Computed values

CsInTe (No. 156)
functional: LDA
electron effective mass m*: 0.64 m_0

BaSrPb2Sb2O (Imm2)
functional: r²SCAN
electron effective mass m*: 0.26 m_0

Cd3Mg5S6Se2 (No. 156)
functional: PBEsol
electron effective mass m*: 0.20 m_0

HfSi3C4 (P-4m2)
functional: mBEEF
electron effective mass m*: 0.37 m_0

ordered In0.4Al0.6Sb (No. 119)
functional: LDA
electron effective mass m*: 0.05 m_0

Li2SiSe3 (No. 44)
functional: LDA
electron effective mass m*: 0.39 m_0

InAsS4 (No. 82)
functional: LDA
electron effective mass m*: 0.77 m_0

NaAgS (No. 129)
functional: mBEEF
remark: doubtful: the cell isn't fully relaxed
electron effective mass m*: 0.20 m_0

Ge2NiF6 (No. 147)
functional: rVV10
electron effective mass m*: 2.29 m_0

CuInGa4Te8 (No. 111)
functional: SG4
remark: doubtful: the gap is so narrow that the bands may be inverted
electron effective mass m*: 0.13 m_0

MgPb2SnTeS3 (No. 6)
functional: optB86b-vdW
remark: doubtful
electron effective mass m*: 0.23 m_0

CsRbAg2S2 (No. 99)
functional: LDA
electron effective mass m*: 0.17 m_0

Mg2CdHgZnS5 (No. 8)
functional: PBEsol
electron effective mass m*: 0.18 m_0

Al3TaO7 (C2221)
functional: HSEsol
electron effective mass m*: 0.86 m_0

CdPbTe2 (No. 160)
functional: r2SCAN+rVV10
electron effective mass m*: 0.45 m_0

Ca2MnTeO6 (No. 225)
functional: HSE12
remark: not the ground state
electron effective mass m*: 0.34 m_0